First-principles data

1. C10H4F3NO2S (space group P21/c), at 2 GPa: LDA (remark: doubtful) hole effective mass (harmonic mean over directions) 4.791 m0
2. tetragonal Rb2MoOCl5 (space group I4mm, tetragonal), +2% biaxial strain in the (110) plane: OFR2 (remark: doubtful) hole effective mass (harmonic mean over directions) 2.390 m0
3. tetragonal CaHfNb2O8 (space group I-4m2, tetragonal): SCAN+rVV10 hole effective mass (harmonic mean over directions) 1.592 m0, median of the energy distribution of optical transitions 8.436 eV
4. Li3NbS3Se (space group R3m): r2SCAN (remark: doubtful) hole effective mass (harmonic mean over directions) 2.123 m0